First-principles data

With r2SCAN, we obtain for Ca₃Ga₄Si₂ (#12) a CIELAB lightness L* of 74, a CIELAB red-green coordinate a* of 1, a colour coordinate b* of -3 and a CIELAB chroma C* of 3.